Calculated properties

| formula | symmetry | case | functional | result |
|---|---|---|---|---|
| Hf2Ge | I4/mcm, no. 140 | In substituting for Hf, sublattice concentration 1/16 | optB88-vdW | density of states within about 0.4 eV of the Fermi level 0.515 states/eV per atom |
| MgZrO3 | Pnma, no. 62 | - | HSE06+BSE | binding energy of the lowest direct exciton 0.614 eV; energy of the lowest bright exciton 5.090 eV; refractive index at 589 nm with excitons 2.075 |
| GaAlBAs3 | Cm, no. 8 | (010) face, t_film = 3.8 Å | r2SCAN meta-GGA | ionization energy 5.58 eV |
| YZrZn4 | F-43m, no. 216 | - | HSE06 hybrid DFT | density of states within about 0.4 eV of the Fermi level 0.808 states/eV per atom |